Computed values

| formula | system | method | remark | log10 of the rate constant of crossing the barrier in s⁻¹ (400 °C) | log10 of the rate constant of crossing the barrier in s⁻¹ (600 °C) | log10 of the rate constant of crossing the barrier in s⁻¹ (800 °C) | log10 of the rate constant of crossing the barrier in s⁻¹ (1000 °C) |
|---|---|---|---|---|---|---|---|
| otherwise Cl-terminated Si(001)-(2×1) with rebonded SB steps | reaction Cl* + H* → HCl(g) (recombinative desorption) at two neighbouring rebonded atoms at a step's foot (Si-Cl and Si-H), 4.73 nm² simulation cell | transition-state theory on HSE06-D3(BJ)//r²SCAN+rVV10 | r2SCAN+rVV10 missed its lab check on barriers; the products lie above the transition state; the saddle may be that of another motion | -7.4 | -2.4 | 0.7 | 2.9 |